First-principles data

crystal; space group; case; functional; remark; result
Al4Sb3As; P-43m; H on Sb's site, an ordered alloy; DFT-HSE06; -; "nearest-neighbour H–Al distance, charge state +2 1.89 Å; off-center displacement of H (charge state +2) 1.20 Å; nearest-neighbour H–Al distance, charge state 0 1.85 Å; off-center displacement of H (charge state 0) 1.41 Å; nearest-neighbour H–Al distance, charge state -2 1.75 Å; off-center displacement of H (charge state -2) 1.71 Å"
cubic scandium oxide; Ia3̄; Al on the Sc site (AlSc), Sc site type: 6 × O at mean 2.12 Å, spin polarization 1 μB at q = +1 and 0 μB at q = 0, metastable minimum used for q = 0; DD-r²SCAN; such values missed their lab check; "vertical PL energy, conduction band electron captured by the defect at q = +1 3.93 eV; vertical photoionisation energy for hole release from charge state +1 2.79 eV"